DFT results

HSE predicts that Rb₈Li₈Mg₇MoO₁₆ [P1, no. 1] has a calculated band-gap energy of 1.41 eV.
HSE predicts that KLuO₂ [R3̄m, no. 166] has a calculated band-gap energy of 5.45 eV.